First-principles data

[DFT-HSE06] chalcopyrite CuGaSe2: calculated band gap = 1.42 eV; vs observed: band gap 1.68 eV (bulk)
[DFT-HSE06] Y4InGa3Al8 in I4/mmm: calculated band gap = 0.00 eV
[HISS] Fe2Co3Ni3 in P-1: calculated band gap = 0.00 eV
[HISS] Sb2Te3 in P-3m1: calculated band gap = 0.65 eV; vs observed: Sb2Te3 (phase not stated): band gap 0.3 eV (thermal gap, slowly crystallized samples; zero gap also reported)